When rhombohedral Ca$_2$MgZn$_3$ in R$\bar{3}$m, #166 is calculated with r2SCAN+rVV10, the net magnetization is 0.00 Bohr magnetons per atom.